## SnZnTi<sub>6</sub> (P-6m2), -0.5% biaxial strain parallel to (11-20)
DFT (PBE) results
strain-induced change in total energy: 0.530 meV atom⁻¹
mean in-plane stress σ<sub>∥</sub> (positive = tensile): -0.975 GPa